DFT results

Q: What does r²SCAN give for Ba2EuB6O12 (R-3)?
A: The electrons per atom (filled shells, Ba 5p) is 5.9, the band centre from the valence band top (filled shells, Ba 5p) is -15.10 eV, the electrons per atom (filled shells, Eu 5d) is 0.7, the band centre from the valence band top (filled shells, Eu 5d) is -7.29 eV, the electrons per atom (filled shells, Eu 4f) is 7.0 and the band centre from the valence band top (filled shells, Eu 4f) is -0.08 eV.

Task: estimate the r2SCAN+rVV10 result for SnInS3 (P-31m).
Answer: electrons per atom (filled shells, In 5s) 1.0, band centre from the valence band top (filled shells, In 5s) -6.06 eV, electrons per atom (filled shells, In 5p) 1.5, electrons per atom (filled shells, Sn 5s) 1.2, band centre from the valence band top (filled shells, Sn 5s) -7.96 eV and electrons per atom (filled shells, Sn 5p) 2.1

Q: What does r²SCAN give for Ru4BaB4 (P4_2/n)?
A: The electrons per atom (filled shells, Ba 5p) is 5.9, the band centre from the Fermi level (filled shells, Ba 5p) is -12.44 eV, the electrons per atom (filled shells, Ru 4d) is 7.2, the band centre from the Fermi level (filled shells, Ru 4d) is -2.81 eV, the electrons per atom (filled shells, B 2p) is 2.4 and the band centre from the Fermi level (filled shells, B 2p) is -3.89 eV.

Task: estimate the r²SCAN result for RuMoVNb (P4mm).
Answer: electrons per atom (filled shells, Nb 4d) 4.1, band centre from the Fermi level (filled shells, Nb 4d) -2.96 eV, electrons per atom (filled shells, V 3d) 3.8, band centre from the Fermi level (filled shells, V 3d) -2.27 eV, electrons per atom (filled shells, Mo 4d) 5.3 and band centre from the Fermi level (filled shells, Mo 4d) -2.49 eV

Q: What does r2SCAN+rVV10 give for SnTl2S3 (P-1)?
A: The electrons per atom (filled shells, S 3p) is 4.6 and the band centre from the valence band top (filled shells, S 3p) is -2.15 eV.

Q: What does r2SCAN+rVV10 give for BiAgSe3 (Cmcm)?
A: The electrons per atom (filled shells, Ag 4d) is 9.8, the band centre from the Fermi level (filled shells, Ag 4d) is -3.99 eV, the electrons per atom (filled shells, Bi 6s) is 2.0, the band centre from the Fermi level (filled shells, Bi 6s) is -10.80 eV, the electrons per atom (filled shells, Bi 6p) is 2.4 and the electrons per atom (filled shells, Se 4p) is 4.4.

Task: estimate the r²SCAN result for ThCaRb2O4 (P2/m).
Answer: electrons per atom (filled shells, Rb 4p) 5.9, band centre from the valence band top (filled shells, Rb 4p) -10.48 eV, electrons per atom (filled shells, Th 6d) 1.5, band centre from the valence band top (filled shells, Th 6d) -2.24 eV, electrons per atom (filled shells, Th 5f) 0.7 and band centre from the valence band top (filled shells, Th 5f) -1.20 eV

Task: estimate the r2SCAN+rVV10 result for Rb2ZnSnTe4 (I-42m).
Answer: electrons per atom (filled shells, Rb 4p) 6.0, band centre from the valence band top (filled shells, Rb 4p) -11.03 eV, electrons per atom (filled shells, Zn 3d) 10, band centre from the valence band top (filled shells, Zn 3d) -6.39 eV, electrons per atom (filled shells, Sn 5s) 1.4 and band centre from the valence band top (filled shells, Sn 5s) -7.54 eV

Task: estimate the r²SCAN result for CdNa2GeF8 (Cmmm).
Answer: electrons per atom (filled shells, F 2p) 5.7 and band centre from the valence band top (filled shells, F 2p) -2.29 eV

Task: estimate the r2SCAN+U result for Mg30CoVO32 (P4/mmm).
Answer: electrons per atom (filled shells, Co 3d) 7.2, band centre from the valence band top (filled shells, Co 3d) -4.49 eV, electrons per atom (filled shells, V 3d) 3.6, band centre from the valence band top (filled shells, V 3d) -1.13 eV, electrons per atom (filled shells, O 2p) 5.5 and band centre from the valence band top (filled shells, O 2p) -4.88 eV

Q: What does r2SCAN+rVV10 give for Ti2Hg3Cs2S8 (P-1)?
A: The electrons per atom (filled shells, S 3p) is 4.8 and the band centre from the valence band top (filled shells, S 3p) is -1.83 eV.

Q: What does r²SCAN give for CaSnF6 (Fm-3m)?
A: The electrons per atom (filled shells, Sn 5s) is 0.5, the band centre from the valence band top (filled shells, Sn 5s) is -5.03 eV, the electrons per atom (filled shells, Sn 5p) is 0.6, the band centre from the valence band top (filled shells, Sn 5p) is -2.65 eV, the electrons per atom (filled shells, F 2p) is 5.7 and the band centre from the valence band top (filled shells, F 2p) is -1.05 eV.